First-principles data

revTPSS gives Sc2S (P-3m1, No. 164) (with the lattice vectors of Sc2Se) a mean density of states in a window of roughly ±0.2 eV centred on E_F of 1.123 states/eV per atom and a mean Fermi speed of 2.145 10⁵ m/s.
PBEsol predicts that AlGaNi2 (P4/mmm, No. 123) has a mean density of states in a window of roughly ±0.2 eV centred on E_F of 0.429 states/eV per atom, a mean Fermi speed of 6.927 10⁵ m/s, an intraband plasma frequency ω_p (isotropic average) of 7.183 eV, a Drude ħω_p (ab-plane component) of 7.332 eV, a c-axis Drude plasma frequency of 6.875 eV and a direction-averaged ρλ of 7.255 10⁻¹⁶ Ω m².
HSE06 gives ZnCu4Hf (F-43m, No. 216) a mean density of states in a window of roughly ±0.2 eV centred on E_F of 0.118 states/eV per atom.
PBEsol predicts that SrAuGe3 (I4mm) has a mean density of states in a window of roughly ±0.2 eV centred on E_F of 0.258 states/eV per atom.
PBEsol gives Al6VMo (P4/mmm, No. 123) a mean density of states in a window of roughly ±0.2 eV centred on E_F of 0.543 states/eV per atom, an isotropic shear modulus μ (Hill approximation) of 85.12 GPa, an isotropic Young's modulus in the Voigt–Reuss–Hill (VRH) scheme of 211.6 GPa, a C11 of 203.2 GPa, a C12 of 140.2 GPa and a C13 of 68.79 GPa.
r²SCAN+rVV10 predicts that Rh4ScMg (F-43m, No. 216) has a mean density of states in a window of roughly ±0.2 eV centred on E_F of 0.708 states/eV per atom.
HSE06 predicts that Pt4Mo (I4/m, No. 87) (biaxially strained by +0.5% in the (001) plane) has a mean density of states in a window of roughly ±0.2 eV centred on E_F of 0.643 states/eV per atom, a strain energy E_s of 0.794 meV per atom and a mean biaxial stress (tension positive) of 1.792 GPa.
HSE06 gives AlAu2Hf (P63/mmc, No. 194) a mean density of states in a window of roughly ±0.2 eV centred on E_F of 0.321 states/eV per atom.